DFT results

| Crystal | Space group | Case | Functional | Remark | Result |
|---|---|---|---|---|---|
| wurtzite AlN with Zn on 4.17% of the cation sites and Ti on 4.17% of the cation sites | - | stress-free, one quasi-random Al44Zn2Ti2N48 cell, single domain | r2SCAN meta-GGA | not checked against measurements | elastic constant C11 389 GPa; elastic constant C12 139 GPa; elastic constant C13 110 GPa; elastic constant C33 361 GPa; elastic constant C44 116 GPa |
| gaseous WF2Cl⁻ | - | triplet, anion of: chlorodifluorotungsten | PBE0-D3(BJ)//ωB97X-D3(BJ) | - | electronic energy of the quintet relative to the triplet 0.02 eV |
| CH₃CH₂C/RuSi(110) (CsCl-type, Ru/Si-terminated) | - | - | rev-vdW-DF2 | - | shortest bond from adsorbate C to surface Si 1.84 Å; shortest bond from adsorbate C to surface Ru 2.09 Å; longest C-C bond length within the adsorbate 1.54 Å; longest C-H bond length within the adsorbate 1.11 Å |
| wurtzite AlN | - | substitutional Si on the Al site, charge 0, spin 1/2, about Cs symmetry, nucleus: Al with 4 N at 1.88 to 1.91 Å, 5.22 Å from the atom with the most spin, mean of 2 alike | PBEsol on HSE06 geometries | this charge is never the stable one; the isotropic part lacks core polarization | isotropic ²⁷Al hyperfine coupling a 38.5 MHz; axial ²⁷Al hyperfine coupling b (A∥ = a + 2b) 0.73 MHz |
| a-In-Ga-O (cation ratio In:Ga = 1:2) | - | In atom (with a share of the trapped electrons; neighbours O at 2.14, 2.18, 2.19, 2.22 and 2.38 Å; nearest metal Ga at 2.68 Å; 1.9 Å from the defect) at an O vacancy (charge 0; the missing O was bonded to 2 In and 2 Ga; nearest metals Ga at 1.5 Å, In at 1.9 Å, In at 2.3 Å, Ga at 2.5 Å and Ga at 3.4 Å) | r2SCAN meta-GGA | such values missed their lab check, which had only other elements; a learned potential made the glass | quadrupole coupling C_Q of ¹¹⁵In -262 MHz; field-gradient asymmetry η 0.50 |
| amorphous InGaZnO4 | - | O atom (bonded to 1 In, 1 Ga and 1 Zn; 3.21 Å from the defect) at an O vacancy holding one H (charge +1; as H on metal; the missing O was bonded to 2 Ga and 1 Zn; nearest metals Ga at 1.8 Å, Zn at 1.8 Å, Ga at 2.9 Å, Zn at 3.8 Å and Ga at 3.9 Å) | HSE06 on r2SCAN geometries | such values missed their lab check; a learned potential made the glass | quadrupole coupling C_Q of ¹⁷O 5.30 MHz |
| anatase TiO₂(101) after fluorination to 10.3 F nm⁻² | - | ligand transfer F* + Si(CH3)4 → CH3* + SiF(CH3)3, which hands CH3 to a top Ti atom (originally bonded to 4 O and 2 F), 1.16 nm² cell | transition-state theory on rev-vdW-DF2//r2SCAN+rVV10 | r2SCAN+rVV10 missed its lab check on barriers | log10 of the rate constant of crossing the barrier in s⁻¹ (from the adsorbed state, 150 °C) -11.9; log10 of the rate constant of crossing the barrier in s⁻¹ (from the adsorbed state, 250 °C) -7.4; log10 of the rate constant of crossing the barrier in s⁻¹ (from the adsorbed state, 350 °C) -4.3 |
| amorphous phase of In-Ga-Zn-O with 3:1:1 cation stoichiometry | - | Ga atom (neighbours O at 1.82, 1.83, 1.86 and 1.94 Å; nearest metal In at 2.91 Å; 2.67 Å from the defect) at interstitial H (charge +1; as a hydroxyl; nearest metals Zn at 2.4 Å, In at 2.6 Å, Ga at 2.7 Å, In at 3.1 Å and In at 3.1 Å) | LAK on r2SCAN geometries | such values missed their lab check; a learned potential made the glass | quadrupole coupling C_Q of ⁷¹Ga -21.3 MHz; field-gradient asymmetry η 0.82 |
| gas-phase ion-pair formation e⁻ + tBuF → tBu⁺ + F⁻ + e⁻ | - | parent molecule: tert-butyl fluoride | PBE0-D3(BJ)//ωB97X-D3(BJ) | not checked against measurements | thermochemical threshold energy at 0 K 8.28 eV |
| gas-phase dissociative electron attachment e⁻ + Ga(NEt2)2 → Ga(NEt2) + NEt2⁻ | - | - | ωB97M-V//ωB97X-D3(BJ) | not checked against measurements | thermochemical threshold energy at 0 K 0.29 eV |
| InN | P6₃mc, No. 186 | Be_In at the inversion domain boundary with the IDB* structure on the (101̄0) plane, charge -1 | HSE06 on r2SCAN geometries | not checked against measurements | segregation energy (on the site nearest the fault plane, negative if bound) -0.148 eV |
| F_O in amorphous In-Ga-Zn-O (In:Ga:Zn = 5:1:6) | - | at an O site originally bonded to Zn at 1.94 Å, Zn at 1.97 Å, Zn at 2.03 Å, In at 2.10 Å | HISS | a learned potential made the glass; not checked against measurements; one site in one model | reaction energy of filling the O vacancy (negative if favourable) (from ½F2, charge 0 when empty and +1 when filled, Fermi level at the conduction band minimum) -4.97 eV; reaction energy of filling the O vacancy (negative if favourable) (from ½F2, charge +2 when empty and +1 when filled, Fermi level at the conduction band minimum) -5.06 eV |
| TiSi2 | Cmcm | interstitial O | r2SCAN meta-GGA | not checked against measurements | formation energy relative to that of O's most stable site (extreme Ti-rich limit, where a native defect costs no energy) 1.28 eV; formation energy relative to that of O's most stable site (extreme Si-rich limit, where a native defect costs no energy) 1.22 eV; formation energy relative to that of O's most stable site (chemical potentials midway between their two extremes) 0.67 eV |
| LaPdCd₂ | Cmcm, No. 63 | r2SCAN structure, axes a < c < b | DFT (PBEsol) | - | ballistic conductance per area (across the (111) plane) 0.410 ×10¹⁵ S/m² |
| aqueous cleavage of the Sn-O bond of Sn(OH)3-OGa(OH)2(H2O) (a cluster model of an oxide of In, Ga, Zn or Sn, such as IGZO or ITO) by oxalic acid | - | 3 further explicit waters, etchant at 1 mol/L, a path on which the metal first binds the new group | PBE0-D3(BJ)/SMD//B3LYP-D4 | this method missed its lab check; the change with temperature is unreliable; the metal has fewer neighbors than in many solids, so may react far more easily than its film; the metal may hold too few waters; ωB97M-V's barriers on metals are below measured ones; forms with a further bridge, which can be much lower, were left out | log10 of the Eyring rate per bond in s⁻¹ (80 °C, 1 mol/L of etchant) 5.8 |
| interstitial Tl in OSG (SiCOH) (a quarter of bridging linkages CH₂) | - | charge +1, mean over cells | r2SCAN meta-GGA | the glass is a bond-switching model | Bader charge of Tl (at the transition state of migration) 0.84 e; net spin moment (at the transition state of migration) 0 μB; distance from Tl to its nearest atom (at the transition state of migration) 2.52 Å; strain energy of the glass (at the transition state of migration) 0.48 eV |